Relaxed structures from a DFT study of the etch step (*N)2(*NH)Si(CH3) + HF(g) + H2O(g) → (*N)2SiF(CH3)···*NH2 + H2O(g) (HF adding across the Si-N back bond (to *NH), with H2O as the proton's relay) on β-Si3N4(0001) with 6.0 NH2 and 6.0 NH per nm²

They can include metastable forms, forms that only their symmetry keeps from distorting, and reference structures, such as a clean host or a free molecule. Many lattices were held, and may come from another functional. Learned potentials proposed many of the starting structures, and made any amorphous part.

A slab (1 C, 1 F, 49 H, 68 N, 1 O and 45 Si atoms), relaxed in r2SCAN+rVV10 with the first 60 atoms held:
165
Lattice="13.1581 0 0 -6.5791 11.3953 0 0 0 25" pbc="T T F"
H 10.907 0.976 6
H 6.859 1.361 6
H 1.971 1.461 6
H 4.328 4.775 6
H 0.28 5.159 6
H 8.55 5.26 6
H -2.251 8.573 6
H 6.859 8.958 6
H 1.971 9.058 6
H 4.546 1.866 6.36
H -0.657 2.727 6.36
H 9.269 3.005 6.359
H -2.033 5.664 6.36
H 5.922 6.525 6.36
H 2.689 6.803 6.359
H 4.546 9.463 6.36
H -0.657 10.323 6.36
H -3.89 10.602 6.359
N 8.772 0 7.197
Si 10.487 0.212 7.197
Si 7.731 1.379 7.197
Si 1.52 2.207 7.197
N -0.203 2.392 7.197
N 4.609 2.426 7.197
N 8.752 2.779 7.197
N 2.193 3.798 7.197
Si 3.908 4.011 7.197
Si 1.152 5.177 7.197
Si 8.099 6.006 7.197
N -1.97 6.225 7.197
N 6.376 6.191 7.197
N 2.173 6.577 7.197
N -4.386 7.597 7.197
Si -2.672 7.809 7.197
Si 7.731 8.975 7.197
Si 1.52 9.804 7.197
N -0.203 9.989 7.197
N 4.609 10.023 7.197
N -4.406 10.375 7.197
N 4.386 0 8.649
N 10.985 1.02 8.649
N 1.97 1.372 8.649
N 6.783 1.406 8.649
Si 5.059 1.591 8.649
Si -1.152 2.42 8.649
Si 9.251 3.586 8.649
N -2.193 3.799 8.649
N 4.406 4.818 8.649
N 0.203 5.205 8.649
N 8.549 5.171 8.649
Si -1.52 5.389 8.649
Si 5.427 6.218 8.649
Si 2.672 7.384 8.649
N 4.386 7.597 8.649
N -2.173 8.617 8.649
N 1.97 8.969 8.649
N 6.782 9.003 8.649
Si 5.059 9.188 8.649
Si -1.152 10.017 8.649
Si -3.908 11.183 8.649
Si 10.493 0.199 10.102
Si 7.739 1.386 10.099
Si 1.51 2.208 10.105
N -0.218 2.391 10.097
N 4.617 2.415 10.096
N 8.758 2.791 10.093
N 2.192 3.8 10.125
Si 3.912 4.002 10.103
Si 1.159 5.188 10.099
Si 8.085 6.006 10.102
N -1.965 6.21 10.093
N 6.361 6.186 10.095
N 2.18 6.591 10.093
N -4.385 7.596 10.13
Si -2.665 7.797 10.101
Si 7.739 8.986 10.101
Si 1.506 9.803 10.101
N -0.219 9.988 10.095
N 4.62 10.011 10.094
N -4.397 10.388 10.092
N 2.194 11.393 10.128
N 10.984 1.004 11.557
N 1.961 1.378 11.556
N 6.797 1.41 11.552
Si 5.078 1.586 11.551
Si -1.162 2.404 11.558
Si 9.243 3.599 11.554
N 4.405 4.802 11.557
N 0.209 5.221 11.554
N 8.531 5.173 11.555
Si -1.513 5.383 11.552
Si 5.417 6.202 11.558
Si 2.676 7.401 11.55
N 4.392 7.598 11.643
N -2.162 8.594 11.556
N 1.954 8.97 11.554
N 6.796 9.01 11.552
Si 5.079 9.185 11.554
Si -1.162 10.004 11.557
Si -3.913 11.197 11.554
N 4.388 0 11.653
N 10.963 3.794 11.651
N -0.154 2.406 12.937
N 4.588 2.472 12.929
N 8.746 2.726 12.937
N -2.03 6.242 12.94
N 6.416 6.203 12.946
N 2.197 6.516 12.928
N -0.153 10.012 12.938
N 4.568 10.051 12.936
N -4.404 10.31 12.92
Si 10.479 0.225 13.021
Si 7.724 1.359 13.014
Si 1.544 2.185 13.044
Si 3.893 4.031 13.027
Si 1.164 5.157 12.992
Si 8.111 6.004 13.018
Si -2.688 7.826 13.018
Si 7.722 8.959 13.017
Si 1.542 9.802 13.017
N 2.19 3.793 13.149
N 8.768 7.591 13.183
N 2.192 11.393 13.18
H 9.506 2.675 13.616
H -2.5 5.611 13.594
H 2.968 6.448 13.596
H 6.078 6.882 13.63
H 4.155 9.418 13.622
H -0.503 10.678 13.626
H 4.399 1.857 13.711
H -0.579 2.911 13.705
H -3.696 10.315 13.65
H -0.545 5.965 14.318
N 10.893 1.123 14.44
N 6.732 1.305 14.436
N 8.69 5.167 14.421
N -2.233 8.717 14.426
N 6.72 8.883 14.423
N 2.112 8.97 14.417
N 4.289 4.908 14.453
N 0.192 5.272 14.455
H 1.84 8.004 14.536
C 1.967 1.306 14.638
H 8.361 4.219 14.551
H -1.251 8.915 14.558
H 6.061 9.638 14.557
H 2.966 0.862 14.681
H 11.864 1.288 14.669
H 6.186 2.129 14.651
H 5.252 5.135 14.652
H 1.257 0.501 14.84
H 0.809 5.594 15.201
H 10.385 0.827 15.264
H 7.227 0.986 15.259
H 3.763 4.654 15.282
H 8.618 5.703 15.278
H -2.669 8.406 15.284
H 7.228 8.692 15.278
H 2.068 9.486 15.285
H 1.903 2.045 15.442
H -0.287 4.019 15.4
O -0.31 3.281 16.11
H -1.097 3.441 16.64
H 1.039 3.778 16.7
F 1.891 4.209 16.879

A slab (1 C, 1 F, 49 H, 68 N, 1 O and 45 Si atoms), relaxed in r2SCAN+rVV10 with the first 60 atoms held:
165
Lattice="13.1581 0 0 -6.5791 11.3953 0 0 0 25" pbc="T T F"
H 10.907 0.976 6
H 6.859 1.361 6
H 1.971 1.461 6
H 4.328 4.775 6
H 0.28 5.159 6
H 8.55 5.26 6
H -2.251 8.573 6
H 6.859 8.958 6
H 1.971 9.058 6
H 4.546 1.866 6.36
H -0.657 2.727 6.36
H 9.269 3.005 6.359
H -2.033 5.664 6.36
H 5.922 6.525 6.36
H 2.689 6.803 6.359
H 4.546 9.463 6.36
H -0.657 10.323 6.36
H -3.89 10.602 6.359
N 8.772 0 7.197
Si 10.487 0.212 7.197
Si 7.731 1.379 7.197
Si 1.52 2.207 7.197
N -0.203 2.392 7.197
N 4.609 2.426 7.197
N 8.752 2.779 7.197
N 2.193 3.798 7.197
Si 3.908 4.011 7.197
Si 1.152 5.177 7.197
Si 8.099 6.006 7.197
N -1.97 6.225 7.197
N 6.376 6.191 7.197
N 2.173 6.577 7.197
N -4.386 7.597 7.197
Si -2.672 7.809 7.197
Si 7.731 8.975 7.197
Si 1.52 9.804 7.197
N -0.203 9.989 7.197
N 4.609 10.023 7.197
N -4.406 10.375 7.197
N 4.386 0 8.649
N 10.985 1.02 8.649
N 1.97 1.372 8.649
N 6.783 1.406 8.649
Si 5.059 1.591 8.649
Si -1.152 2.42 8.649
Si 9.251 3.586 8.649
N -2.193 3.799 8.649
N 4.406 4.818 8.649
N 0.203 5.205 8.649
N 8.549 5.171 8.649
Si -1.52 5.389 8.649
Si 5.427 6.218 8.649
Si 2.672 7.384 8.649
N 4.386 7.597 8.649
N -2.173 8.617 8.649
N 1.97 8.969 8.649
N 6.782 9.003 8.649
Si 5.059 9.188 8.649
Si -1.152 10.017 8.649
Si -3.908 11.183 8.649
Si 10.495 0.199 10.101
Si 7.74 1.387 10.1
Si 1.508 2.208 10.103
N -0.219 2.39 10.097
N 4.615 2.414 10.096
N 8.76 2.79 10.094
N 2.191 3.8 10.124
Si 3.911 4.002 10.102
Si 1.158 5.189 10.099
Si 8.085 6.006 10.101
N -1.965 6.21 10.093
N 6.361 6.188 10.094
N 2.179 6.591 10.094
N -4.386 7.596 10.13
Si -2.666 7.798 10.101
Si 7.738 8.986 10.101
Si 1.506 9.804 10.102
N -0.219 9.989 10.095
N 4.619 10.01 10.094
N -4.397 10.388 10.092
N 2.196 11.393 10.131
N 10.992 1 11.558
N 1.956 1.375 11.555
N 6.796 1.409 11.552
Si 5.078 1.586 11.551
Si -1.16 2.404 11.56
Si 9.245 3.6 11.554
N 4.405 4.804 11.553
N 0.21 5.221 11.556
N 8.534 5.174 11.554
Si -1.511 5.385 11.553
Si 5.416 6.203 11.556
Si 2.673 7.402 11.552
N 4.39 7.597 11.642
N -2.164 8.595 11.556
N 1.951 8.971 11.555
N 6.794 9.013 11.552
Si 5.077 9.183 11.554
Si -1.164 10.004 11.556
Si -3.914 11.194 11.555
N 4.386 0 11.653
N 10.966 3.794 11.653
N -0.15 2.422 12.947
N 4.587 2.474 12.926
N 8.749 2.725 12.935
N -2.028 6.241 12.941
N 6.418 6.204 12.94
N 2.19 6.525 12.935
N -0.158 10.013 12.938
N 4.559 10.047 12.936
N -4.409 10.314 12.926
Si 10.47 0.222 13.016
Si 7.723 1.362 13.015
Si 1.555 2.197 13.033
Si 3.9 4.036 13.028
Si 1.163 5.162 12.998
Si 8.111 6.004 13.018
Si -2.687 7.824 13.018
Si 7.72 8.957 13.017
Si 1.536 9.801 13.02
N 2.196 3.801 13.143
N 8.769 7.593 13.179
N 2.187 11.393 13.182
H 9.505 2.68 13.62
H -0.518 3.087 13.624
H -2.501 5.612 13.595
H 2.961 6.458 13.603
H 6.075 6.875 13.629
H 4.137 9.412 13.615
H -3.687 10.296 13.643
H -0.512 10.673 13.629
H 4.45 1.87 13.726
N 10.913 1.133 14.417
N 6.732 1.315 14.439
N 4.3 4.91 14.447
N 8.691 5.174 14.419
H -0.564 5.893 14.359
N -2.238 8.719 14.426
N 6.715 8.875 14.419
N 2.106 8.974 14.422
H 11.9 1.312 14.535
N 0.19 5.213 14.459
H 6.038 9.615 14.549
H 2.962 0.821 14.646
C 1.993 1.324 14.635
H 8.38 4.223 14.563
H 1.83 8.011 14.553
H -1.253 8.906 14.561
H 6.22 2.157 14.667
H 5.261 5.139 14.651
H 1.252 0.558 14.886
H 0.807 5.526 15.21
H 10.482 0.831 15.282
H 7.232 0.986 15.256
H 3.754 4.703 15.276
H 8.643 5.712 15.275
H -2.669 8.392 15.282
H 7.209 8.673 15.278
H 2.064 9.498 15.285
H 2.03 2.088 15.419
H -0.168 3.913 15.621
H 0.058 2.47 16.2
O -0.049 3.389 16.467
H 1.335 3.989 16.754
F 2.178 4.48 16.779

A slab (1 C, 1 F, 47 H, 68 N and 45 Si atoms), relaxed in r2SCAN+rVV10 with the first 60 atoms held:
162
Lattice="13.1581 0 0 -6.5791 11.3953 0 0 0 25" pbc="T T F"
H 10.907 0.976 6
H 6.859 1.361 6
H 1.971 1.461 6
H 4.328 4.775 6
H 0.28 5.159 6
H 8.55 5.26 6
H -2.251 8.573 6
H 6.859 8.958 6
H 1.971 9.058 6
H 4.546 1.866 6.36
H -0.657 2.727 6.36
H 9.269 3.005 6.359
H -2.033 5.664 6.36
H 5.922 6.525 6.36
H 2.689 6.803 6.359
H 4.546 9.463 6.36
H -0.657 10.323 6.36
H -3.89 10.602 6.359
N 8.772 0 7.197
Si 10.487 0.212 7.197
Si 7.731 1.379 7.197
Si 1.52 2.207 7.197
N -0.203 2.392 7.197
N 4.609 2.426 7.197
N 8.752 2.779 7.197
N 2.193 3.798 7.197
Si 3.908 4.011 7.197
Si 1.152 5.177 7.197
Si 8.099 6.006 7.197
N -1.97 6.225 7.197
N 6.376 6.191 7.197
N 2.173 6.577 7.197
N -4.386 7.597 7.197
Si -2.672 7.809 7.197
Si 7.731 8.975 7.197
Si 1.52 9.804 7.197
N -0.203 9.989 7.197
N 4.609 10.023 7.197
N -4.406 10.375 7.197
N 4.386 0 8.649
N 10.985 1.02 8.649
N 1.97 1.372 8.649
N 6.783 1.406 8.649
Si 5.059 1.591 8.649
Si -1.152 2.42 8.649
Si 9.251 3.586 8.649
N -2.193 3.799 8.649
N 4.406 4.818 8.649
N 0.203 5.205 8.649
N 8.549 5.171 8.649
Si -1.52 5.389 8.649
Si 5.427 6.218 8.649
Si 2.672 7.384 8.649
N 4.386 7.597 8.649
N -2.173 8.617 8.649
N 1.97 8.969 8.649
N 6.782 9.003 8.649
Si 5.059 9.188 8.649
Si -1.152 10.017 8.649
Si -3.908 11.183 8.649
Si 10.49 0.191 10.093
Si 7.74 1.376 10.094
N -0.212 2.388 10.09
N 4.623 2.419 10.092
N 8.767 2.779 10.094
N 2.194 3.787 10.117
Si 3.905 4.001 10.094
Si 1.165 5.172 10.095
Si 8.086 6.013 10.098
N -1.959 6.213 10.093
N 6.363 6.192 10.091
N 2.172 6.587 10.09
N -4.385 7.601 10.131
Si -2.665 7.8 10.101
Si 7.741 8.996 10.101
Si 1.498 9.799 10.1
N -0.225 9.991 10.098
N 4.619 10.008 10.096
N -4.407 10.403 10.1
N 2.197 11.386 10.122
Si 1.526 2.185 10.161
N 6.803 1.382 11.543
Si 5.084 1.598 11.548
Si -1.187 2.402 11.495
Si 9.248 3.603 11.541
N 4.382 4.831 11.529
N 0.222 5.178 11.548
N 8.537 5.172 11.548
Si -1.49 5.389 11.548
Si 5.409 6.208 11.544
N 6.781 8.987 11.545
N 10.987 0.991 11.562
N -2.189 3.798 11.637
Si 2.657 7.392 11.552
N 4.375 7.595 11.647
N -2.171 8.599 11.554
N 1.942 8.967 11.553
Si 5.07 9.172 11.552
Si -1.183 10.016 11.556
Si -3.943 11.228 11.578
N 4.375 0.016 11.661
N 1.925 1.393 11.652
N 4.703 2.55 12.911
N 8.752 2.714 12.915
N 6.412 6.189 12.929
N -2.013 6.254 12.922
N 2.153 6.532 12.939
N -0.177 10.004 12.942
N 4.557 10.03 12.947
N -4.419 10.259 12.9
Si 10.445 0.189 13.007
Si 7.719 1.358 13.008
N -0.207 2.385 12.968
Si 3.901 4.052 12.998
Si 1.163 5.145 13.015
Si 8.104 5.99 13.01
Si -2.689 7.821 13.013
Si 7.71 8.921 13.004
Si 1.514 9.789 13.013
N 2.212 3.791 13.144
N 8.77 7.565 13.183
N 2.17 11.381 13.151
Si 1.622 2.17 13.368
H -0.407 3.268 13.474
H -0.72 1.729 13.612
H -2.341 5.616 13.642
H 2.911 6.487 13.623
H 6.074 6.859 13.623
H 4.101 9.387 13.598
H -3.723 10.252 13.638
H -0.532 10.654 13.642
H 4.543 1.957 13.712
H 9.195 3.06 13.756
H 3.553 0.52 14.072
N 11.101 0.952 14.425
N 4.297 4.95 14.421
N 0.129 5.043 14.378
N 8.61 5.135 14.446
N -2.253 8.703 14.431
N 6.707 8.828 14.411
N 2.093 8.979 14.423
C 2.728 1.092 14.492
N 6.78 1.325 14.46
H 6.022 9.561 14.527
H 5.261 5.16 14.63
H -0.485 5.8 14.628
H 1.792 8.027 14.58
H -1.273 8.888 14.592
H 6.232 2.133 14.714
H 8.015 4.361 14.717
H 10.609 1.692 14.904
F 0.893 2.505 14.992
H 2.091 0.408 15.057
H 11.566 0.356 15.096
H 0.433 4.453 15.142
H 3.123 1.803 15.228
H 3.768 4.692 15.244
H 8.706 5.764 15.235
H 7.257 0.936 15.263
H -2.725 8.422 15.279
H 7.216 8.663 15.27
H 2.071 9.526 15.273

A slab (1 C, 1 F, 49 H, 68 N, 1 O and 45 Si atoms), relaxed in r2SCAN+rVV10 with the first 60 atoms held:
165
Lattice="13.1581 0 0 -6.5791 11.3953 0 0 0 25" pbc="T T F"
H 10.907 0.976 6
H 6.859 1.361 6
H 1.971 1.461 6
H 4.328 4.775 6
H 0.28 5.159 6
H 8.55 5.26 6
H -2.251 8.573 6
H 6.859 8.958 6
H 1.971 9.058 6
H 4.546 1.866 6.36
H -0.657 2.727 6.36
H 9.269 3.005 6.359
H -2.033 5.664 6.36
H 5.922 6.525 6.36
H 2.689 6.803 6.359
H 4.546 9.463 6.36
H -0.657 10.323 6.36
H -3.89 10.602 6.359
N 8.772 0 7.197
Si 10.487 0.212 7.197
Si 7.731 1.379 7.197
Si 1.52 2.207 7.197
N -0.203 2.392 7.197
N 4.609 2.426 7.197
N 8.752 2.779 7.197
N 2.193 3.798 7.197
Si 3.908 4.011 7.197
Si 1.152 5.177 7.197
Si 8.099 6.006 7.197
N -1.97 6.225 7.197
N 6.376 6.191 7.197
N 2.173 6.577 7.197
N -4.386 7.597 7.197
Si -2.672 7.809 7.197
Si 7.731 8.975 7.197
Si 1.52 9.804 7.197
N -0.203 9.989 7.197
N 4.609 10.023 7.197
N -4.406 10.375 7.197
N 4.386 0 8.649
N 10.985 1.02 8.649
N 1.97 1.372 8.649
N 6.783 1.406 8.649
Si 5.059 1.591 8.649
Si -1.152 2.42 8.649
Si 9.251 3.586 8.649
N -2.193 3.799 8.649
N 4.406 4.818 8.649
N 0.203 5.205 8.649
N 8.549 5.171 8.649
Si -1.52 5.389 8.649
Si 5.427 6.218 8.649
Si 2.672 7.384 8.649
N 4.386 7.597 8.649
N -2.173 8.617 8.649
N 1.97 8.969 8.649
N 6.782 9.003 8.649
Si 5.059 9.188 8.649
Si -1.152 10.017 8.649
Si -3.908 11.183 8.649
Si 10.493 0.198 10.089
Si 7.739 1.386 10.1
Si 1.509 2.207 10.104
N -0.219 2.391 10.096
N 4.612 2.413 10.095
N 8.763 2.788 10.099
N 2.19 3.797 10.123
Si 3.909 4.001 10.1
Si 1.159 5.188 10.1
Si 8.085 6.006 10.106
N -1.962 6.213 10.092
N 6.359 6.186 10.096
N 2.179 6.591 10.095
N -4.387 7.597 10.127
Si -2.667 7.798 10.101
Si 7.739 8.986 10.1
Si 1.504 9.802 10.103
N -0.219 9.987 10.095
N 4.62 10.01 10.097
N -4.402 10.39 10.093
N 2.198 11.392 10.125
N 10.996 1.008 11.549
N 6.792 1.391 11.543
Si 5.077 1.58 11.547
N 1.944 1.372 11.561
Si -1.162 2.425 11.552
Si 9.241 3.605 11.562
N -2.195 3.805 11.647
N 4.393 4.805 11.552
N 0.215 5.214 11.553
N 8.537 5.18 11.56
Si -1.504 5.394 11.555
Si 5.415 6.197 11.559
Si 2.664 7.398 11.559
N -2.17 8.599 11.553
N 1.951 8.972 11.558
N 6.793 9.013 11.554
Si 5.079 9.172 11.552
Si -1.167 10.003 11.556
Si -3.916 11.194 11.557
N -2.197 11.392 11.647
N 4.385 7.592 11.65
Si 10.429 0.191 12.945
N 4.58 2.468 12.918
N 8.728 2.723 12.924
N 6.419 6.192 12.94
N -2.007 6.258 12.938
N 2.163 6.534 12.946
N -0.168 10.001 12.943
N 4.554 10.039 12.939
N -4.412 10.315 12.929
Si 7.703 1.367 13.019
Si 1.536 2.193 13.039
N -0.18 2.43 12.965
Si 3.891 4.025 13.018
Si 1.147 5.163 13.014
Si 8.115 5.995 13.037
Si -2.685 7.827 13.018
Si 7.724 8.951 13.017
Si 1.523 9.793 13.027
N 2.176 11.393 13.149
N 2.188 3.795 13.155
N 8.771 7.591 13.171
H -0.45 3.214 13.571
H -2.437 5.622 13.612
H 2.911 6.501 13.639
H 6.074 6.855 13.635
H 4.088 9.405 13.594
H -3.692 10.308 13.65
H -0.521 10.658 13.639
H 4.541 1.881 13.741
H 9.222 2.909 13.797
H 12.001 1.392 14.192
N 11.078 0.987 14.438
N 6.72 1.284 14.438
N 4.327 4.903 14.436
N 0.137 5.06 14.411
N -2.253 8.725 14.43
N 6.717 8.859 14.416
N 8.69 5.233 14.461
N 2.12 9.031 14.45
H 6.017 9.573 14.55
H 5.306 5.101 14.595
H -0.54 5.794 14.563
H -1.272 8.904 14.596
C 1.885 1.321 14.655
H 6.303 2.161 14.724
H 1.812 8.095 14.671
H 1.255 0.438 14.779
H 2.919 1.004 14.813
H 8.522 4.293 14.791
H 10.433 1.759 14.917
H 11.184 0.276 15.16
H 7.246 0.9 15.221
H 8.899 5.849 15.233
H 3.861 4.608 15.284
H 0.61 4.802 15.267
H -2.72 8.427 15.277
H 7.193 8.631 15.278
H 2.123 9.644 15.261
H 1.639 2.044 15.444
F 9.537 2.548 15.609
H 9.087 1.177 16.256
O 8.876 0.231 16.502
H 8.77 0.24 17.457

A slab (1 C, 1 F, 49 H, 68 N, 1 O and 45 Si atoms), relaxed in r2SCAN+rVV10 with the first 60 atoms held:
165
Lattice="13.1581 0 0 -6.5791 11.3953 0 0 0 25" pbc="T T F"
H 10.907 0.976 6
H 6.859 1.361 6
H 1.971 1.461 6
H 4.328 4.775 6
H 0.28 5.159 6
H 8.55 5.26 6
H -2.251 8.573 6
H 6.859 8.958 6
H 1.971 9.058 6
H 4.546 1.866 6.36
H -0.657 2.727 6.36
H 9.269 3.005 6.359
H -2.033 5.664 6.36
H 5.922 6.525 6.36
H 2.689 6.803 6.359
H 4.546 9.463 6.36
H -0.657 10.323 6.36
H -3.89 10.602 6.359
N 8.772 0 7.197
Si 10.487 0.212 7.197
Si 7.731 1.379 7.197
Si 1.52 2.207 7.197
N -0.203 2.392 7.197
N 4.609 2.426 7.197
N 8.752 2.779 7.197
N 2.193 3.798 7.197
Si 3.908 4.011 7.197
Si 1.152 5.177 7.197
Si 8.099 6.006 7.197
N -1.97 6.225 7.197
N 6.376 6.191 7.197
N 2.173 6.577 7.197
N -4.386 7.597 7.197
Si -2.672 7.809 7.197
Si 7.731 8.975 7.197
Si 1.52 9.804 7.197
N -0.203 9.989 7.197
N 4.609 10.023 7.197
N -4.406 10.375 7.197
N 4.386 0 8.649
N 10.985 1.02 8.649
N 1.97 1.372 8.649
N 6.783 1.406 8.649
Si 5.059 1.591 8.649
Si -1.152 2.42 8.649
Si 9.251 3.586 8.649
N -2.193 3.799 8.649
N 4.406 4.818 8.649
N 0.203 5.205 8.649
N 8.549 5.171 8.649
Si -1.52 5.389 8.649
Si 5.427 6.218 8.649
Si 2.672 7.384 8.649
N 4.386 7.597 8.649
N -2.173 8.617 8.649
N 1.97 8.969 8.649
N 6.782 9.003 8.649
Si 5.059 9.188 8.649
Si -1.152 10.017 8.649
Si -3.908 11.183 8.649
Si 10.493 0.197 10.09
Si 7.738 1.389 10.102
Si 1.508 2.207 10.106
N -0.22 2.389 10.097
N 4.615 2.413 10.095
N 8.764 2.789 10.099
N 2.19 3.796 10.121
Si 3.909 4 10.1
Si 1.157 5.187 10.105
Si 8.085 6.005 10.107
N -1.96 6.214 10.091
N 6.359 6.185 10.096
N 2.179 6.59 10.091
N -4.387 7.596 10.127
Si -2.666 7.797 10.1
Si 7.74 8.986 10.1
Si 1.503 9.802 10.102
N -0.22 9.991 10.096
N 4.617 10.009 10.095
N -4.401 10.39 10.093
N 2.196 11.393 10.135
Si 5.075 1.585 11.55
Si 5.078 9.166 11.546
N 4.379 0.003 11.648
N 10.997 1.002 11.553
N 1.936 1.372 11.565
N 6.794 1.4 11.553
Si -1.164 2.425 11.55
Si 9.248 3.609 11.559
N -2.19 3.809 11.641
N 4.397 4.797 11.554
N 0.221 5.218 11.559
N 8.533 5.178 11.561
Si -1.495 5.398 11.555
Si 5.414 6.192 11.558
Si 2.666 7.394 11.552
N 4.386 7.588 11.641
N -2.172 8.603 11.551
N 1.95 8.972 11.557
N 6.792 9.015 11.552
Si -1.172 10.007 11.554
Si -3.922 11.196 11.558
Si 10.432 0.18 12.948
N 4.572 2.465 12.925
N 8.762 2.713 12.922
N 6.418 6.19 12.938
N -2.02 6.262 12.93
N 2.172 6.529 12.931
N -0.171 10.016 12.94
N 4.545 10.025 12.934
N -4.414 10.315 12.928
Si 7.716 1.376 13.021
Si 1.529 2.194 13.046
N -0.189 2.432 12.968
Si 3.88 4.028 13.022
Si 1.146 5.168 13.043
Si 8.113 5.998 13.037
Si -2.692 7.831 13.015
Si 7.721 8.953 13.016
Si 1.516 9.789 13.022
N 2.18 3.79 13.154
N 8.766 7.595 13.169
N 2.176 11.388 13.183
H -0.483 3.199 13.577
H -2.443 5.628 13.609
H 2.91 6.507 13.635
H 6.064 6.839 13.642
H 4.088 9.384 13.588
H -0.519 10.671 13.639
H 4.396 1.849 13.709
H -3.697 10.311 13.652
H 9.271 2.91 13.786
H 12 1.396 14.193
N 11.09 0.958 14.44
N 4.313 4.907 14.436
N -2.255 8.728 14.427
N 6.713 8.864 14.416
N 2.086 8.972 14.432
N 6.745 1.339 14.454
N 0.223 5.206 14.471
N 8.684 5.245 14.463
H -0.554 5.847 14.535
H 6.021 9.586 14.548
H 6.2 2.179 14.607
H 5.288 5.089 14.63
H 1.773 8.02 14.575
H -1.271 8.894 14.586
C 1.869 1.319 14.66
H 1.248 0.427 14.769
H 2.903 1.013 14.843
H 8.561 4.297 14.785
H 10.459 1.739 14.932
H 11.264 0.249 15.148
H 0.157 4.47 15.164
H 8.912 5.858 15.231
H 7.332 1.188 15.269
H 3.788 4.682 15.27
H -2.711 8.416 15.274
H 7.195 8.644 15.277
H 1.996 9.514 15.283
H 1.588 2.035 15.443
F 9.763 2.724 15.562
H 11.237 3.111 16.143
O -0.951 3.155 16.347
H -0.896 3.2 17.305

A slab (1 C, 1 F, 49 H, 68 N, 1 O and 45 Si atoms), relaxed in r2SCAN+rVV10 with the first 60 atoms held:
165
Lattice="13.1581 0 0 -6.5791 11.3953 0 0 0 25" pbc="T T F"
H 10.907 0.976 6
H 6.859 1.361 6
H 1.971 1.461 6
H 4.328 4.775 6
H 0.28 5.159 6
H 8.55 5.26 6
H -2.251 8.573 6
H 6.859 8.958 6
H 1.971 9.058 6
H 4.546 1.866 6.36
H -0.657 2.727 6.36
H 9.269 3.005 6.359
H -2.033 5.664 6.36
H 5.922 6.525 6.36
H 2.689 6.803 6.359
H 4.546 9.463 6.36
H -0.657 10.323 6.36
H -3.89 10.602 6.359
N 8.772 0 7.197
Si 10.487 0.212 7.197
Si 7.731 1.379 7.197
Si 1.52 2.207 7.197
N -0.203 2.392 7.197
N 4.609 2.426 7.197
N 8.752 2.779 7.197
N 2.193 3.798 7.197
Si 3.908 4.011 7.197
Si 1.152 5.177 7.197
Si 8.099 6.006 7.197
N -1.97 6.225 7.197
N 6.376 6.191 7.197
N 2.173 6.577 7.197
N -4.386 7.597 7.197
Si -2.672 7.809 7.197
Si 7.731 8.975 7.197
Si 1.52 9.804 7.197
N -0.203 9.989 7.197
N 4.609 10.023 7.197
N -4.406 10.375 7.197
N 4.386 0 8.649
N 10.985 1.02 8.649
N 1.97 1.372 8.649
N 6.783 1.406 8.649
Si 5.059 1.591 8.649
Si -1.152 2.42 8.649
Si 9.251 3.586 8.649
N -2.193 3.799 8.649
N 4.406 4.818 8.649
N 0.203 5.205 8.649
N 8.549 5.171 8.649
Si -1.52 5.389 8.649
Si 5.427 6.218 8.649
Si 2.672 7.384 8.649
N 4.386 7.597 8.649
N -2.173 8.617 8.649
N 1.97 8.969 8.649
N 6.782 9.003 8.649
Si 5.059 9.188 8.649
Si -1.152 10.017 8.649
Si -3.908 11.183 8.649
N 8.776 -0.001 10.132
Si 10.499 0.197 10.103
Si 7.745 1.387 10.084
Si 1.508 2.209 10.107
N -0.219 2.387 10.095
N 4.617 2.417 10.093
N 8.759 2.792 10.095
N 2.195 3.8 10.126
Si 3.913 4.003 10.102
Si 1.161 5.189 10.101
Si 8.084 6.008 10.1
N -1.961 6.212 10.093
N 6.359 6.187 10.096
N 2.183 6.592 10.095
N 8.771 7.595 10.121
Si -2.666 7.799 10.106
Si 7.738 8.984 10.102
Si 1.507 9.801 10.104
N -0.216 9.991 10.094
N 4.621 10.007 10.099
N -4.402 10.388 10.094
N 6.791 1.42 11.537
Si 5.064 1.579 11.541
Si -3.912 11.2 11.55
N 4.384 0 11.62
N 10.989 0.999 11.562
N 1.956 1.38 11.563
Si -1.164 2.409 11.556
Si 9.249 3.614 11.55
N -2.194 3.799 11.64
N 4.421 4.788 11.562
N 0.22 5.212 11.552
N 8.527 5.176 11.554
Si -1.499 5.387 11.552
Si 5.422 6.2 11.563
Si 2.67 7.4 11.558
N -2.173 8.598 11.558
N 1.959 8.977 11.561
N 6.801 9.018 11.559
Si 5.082 9.179 11.562
Si -1.169 10 11.551
N 4.391 7.591 11.651
Si 7.772 1.345 12.931
N -0.173 2.431 12.941
N 4.582 2.438 12.945
N 8.756 2.729 12.939
N -1.999 6.246 12.933
N 6.43 6.211 12.945
N 2.179 6.516 12.936
N 4.562 10.04 12.946
N -0.156 10.051 12.918
N -4.397 10.33 12.932
Si 10.488 0.217 13.026
Si 1.52 2.189 13.044
Si 3.896 4.012 13.023
Si 1.15 5.15 13.015
Si 8.131 6.021 13.019
Si -2.666 7.814 13.044
Si 7.737 8.967 13.023
Si 1.521 9.793 13.031
N -4.378 7.608 13.148
N 2.199 3.785 13.161
N 2.193 11.389 13.181
H 9.533 2.648 13.6
H -0.501 3.13 13.61
H -2.406 5.616 13.625
H 2.934 6.471 13.622
H 6.101 6.905 13.62
H 4.147 9.412 13.638
H 4.282 1.792 13.672
H -0.666 10.373 13.742
H -3.822 10.544 13.741
N 10.892 1.131 14.435
N 6.772 1.52 14.45
N 4.345 4.898 14.431
N 0.154 5.068 14.423
N 8.719 5.211 14.421
N 6.747 8.888 14.434
H 6.368 2.457 14.474
H 1.783 8.008 14.524
N -2.109 8.453 14.535
N 2.053 8.981 14.452
H 5.929 0.836 14.608
H 11.865 1.379 14.559
H 8.462 4.258 14.619
H 5.308 5.178 14.557
H -0.521 5.804 14.581
H -1.099 8.409 14.623
H 6.077 9.629 14.585
C 1.84 1.336 14.674
H 1.182 0.472 14.792
H -2.377 9.384 14.839
H 2.86 1.011 14.902
F -1.699 11.351 14.996
H 10.495 0.759 15.289
H 7.367 1.367 15.267
H 3.902 4.621 15.296
H 0.643 4.823 15.274
H 8.829 5.775 15.252
H 7.252 8.665 15.282
H 1.786 9.489 15.292
H 1.561 2.08 15.433
H -0.515 10.915 16.071
O 0.377 10.834 16.495
H 0.207 10.553 17.397
